First-principles data

Calculations on BaSrZnAs2 (barium strontium zinc arsenide) (Cmc21, No. 36) with PET-OMat-S (machine-learned potential) (remark: without LO-TO splitting) yield an ω_max(Γ) of 178 cm^-1.